Simulation summary

Crystal	Symmetry	Functional	Mass density [g cm⁻³]	avg. NN distance r$_{NN}$ [Å]	Length of lattice vector a [Å]	Cell length c [Å]	⟨d$_{NN}$⟩ (Cu site, 4-fold coordination) [Å]
Cu6S3Se2Te	R3m	DFT (r2SCAN)	5.470	2.279	3.743	57.27	2.333